First-principles data

When H_i near the a-Al₂O₃/bixbyite In₂O₃(001) interface (2.1 Å into bixbyite In₂O₃ from interface 1, bonded to 1 O in charge state +1 and to 1 In in charge state -1) is calculated with TASK (remark: one site in one model; one charge is only metastable; its depth differs with its charge; the same calculation in HSE06 missed its lab check), the ε(+1/0) above E_V of bixbyite In₂O₃ is 4.79 eV.

When one impact of a neutral 50 eV Ar atom on unterminated amorphous Al₂O₃ (at normal incidence, lateral offsets 0.79 Å from O (0.6 Å down from the top) and 0.88 Å from Al (1.2 Å down from the top), surface at 0 K, at F_max on the projectile) is calculated with r2SCAN molecular dynamics (remark: one trajectory, not a mean; a learned potential made the glass), the force experienced by the projectile is 54.4 eV/Å, the distance r from the incident particle to the nearest Al atom is 1.46 angstrom, the projectile depth d below the host's uppermost atom (d < 0 above it) is 0.06 angstrom and the kinetic energy carried by the projectile is 14.11 eV.

We ran r2SCAN on Cu on Si's site in Si2N2O in Cmc21 (net spin 3 μB at charge 0 and 2 μB at charge -1) (remark: such energies were too low in their lab check) and found that its vertical photoluminescence energy for electron capture at charge 0 is 4.09 eV, its vertical photoionisation energy for electron release from charge state -1 is 5.24 eV, its vertical optical emission energy, defect to valence band, charge -1 before capture is 0.39 eV and its vertical photoionisation energy for hole release from charge state 0 is 1.53 eV.

When NH2 adsorbed on Ru/Si-terminated CsCl-type RuSi(110) precovered with 6.2 N per nm² (0.97 nm² cell) is calculated with r2SCAN+rVV10//rev-vdW-DF2 (remark: the same calculation in rev-vdW-DF2 missed its lab check on clean surfaces; the surface itself rearranges; an adsorbed state may be short-lived), the formation energy relative to NH₃(g) and H₂(g) is -0.65 eV and the change in adsorption energy relative to the clean surface (positive = weaker binding) is -0.32 eV.

We ran r2SCAN on HSE06 geometries on Cl on O's site next to Y on Zr's site in monoclinic ZrO2 in P21/c (charge +1, spin 1/2, on the O site with 3 Zr at a mean 2.09 Å, about C1 symmetry, nucleus: Cl with 2 O at 2.37 to 2.70 Å, 3 Zr at 2.47 to 3.03 Å and 1 Y at 2.74 Å, part of the defect, 2.37 Å from the atom with the most spin) (remark: this charge is never the stable one; the sign means little, as η is near 1) and found that its ³⁵Cl quadrupole coupling constant is -19.2 MHz.

We ran HSE06 ΔSCF on an O atom (bonded to 3 Hf at 2.01 to 2.16 Å; 5.9 Å into the amorphous HfO2 from the interface) in a stack of bilayer of a-HfO₂ on top of a-InGa₃Zn₂O₈ (remark: atoms' shifts narrowly missed their lab check; one small model of the interface) and found that its O 1s core-level shift with respect to the mean binding energy in the a-HfO₂ interior is 0.37 eV.

We ran r2SCAN+rVV10//rev-vdW-DF2 on the breakup of surface-bound CH₃OH into adsorbed CH₃ and OH fragments on the (110) face of molybdenum already carrying 2.7 CH₂CHCH₂ per square nanometer (lateral cell area: 1.12 nm²) (remark: the same calculation in rev-vdW-DF2 missed its lab check on clean surfaces' barriers; any barrier to entering the layer is left out; only an estimate, as no saddle converged) and found that its TS energy vs. gas-phase reactant is 0.02 eV.

We ran r2SCAN+rVV10//rev-vdW-DF2 on AlCl₃ on hfac-precovered (2.2 nm⁻²) Al-terminated θ-CuAl₂(001) (1.83 nm² cell, hfac: hexafluoroacetylacetonate) (remark: the same calculation in rev-vdW-DF2 missed its lab check on clean surfaces; the layer rearranges into a lower form than its reference; the search may have missed a lower arrangement of the layer; the clean surface's cell may differ in width) and found that its change in adsorption energy relative to the clean surface (positive = weaker binding) is 0.35 eV.

When solid Fe(C7H9O)(C5H5) (C7H9O has SMILES CC(O)c1cc[cH-]c1) (molecular solid, I41cd, 8 f.u. per primitive cell) is calculated with r2SCAN-D4//rev-vdW-DF2 (remark: the same calculation in rev-vdW-DF2 missed its lab check on differences between like compounds), the sublimation energy at 0 K without ZPE is 103.3 kJ mol⁻¹, the Δ_subH at 298 K (approximated by static Δ_subE − 2RT) is 98.3 kJ mol⁻¹ and the DFT-D4 dispersion term in the electronic sublimation energy is 53.7 kJ mol⁻¹.

When the aqueous cleavage of the Si-Si bond of SiH2(SiH3)-SiH3 (a cluster model of silicon) by HF2⁻ (no further explicit waters, etchant at 1 mol/L, associative path) is calculated with PBE0-D3(BJ)/SMD//B3LYP-D4 (remark: this method missed its lab check; the change with temperature is unreliable; with so few waters the barrier may be far off), the log10 k (Eyring, per bond, k in s⁻¹, 80 °C, 1 M etchant) is -0.4.

We ran RPBE ΔSCF on r2SCAN+rVV10 geometries on a C atom (bonded to 3 C and Ru; C-C 1.43 to 1.52 Å, C-Ru 2.23 Å) of intact adsorbed (2,4-dimethylpentadienyl)(ethylcyclopentadienyl)ruthenium on bare RuAl(110) (coverage 1.00 per nm²) (remark: its lab check passed, but had no case like this; partly dissociated, with a bond stretched by over 18%) and found that its C 1s core-level binding energy relative to E_F (calibrated against one experimental peak) is 284.28 eV.

We ran HSE06 on r2SCAN geometries on an O atom (bonded to 4 In; 3.66 Å from the defect) at interstitial H (charge +1; as a hydroxyl; nearest metals In at 2.4 Å, In at 2.4 Å, In at 2.8 Å, In at 2.9 Å and In at 2.9 Å) in a-InGaO (In:Ga = 3:1) (remark: such values missed their lab check; a learned potential made the glass; the sign means little, as η is near 1) and found that its C_Q(¹⁷O) is -1.81 MHz.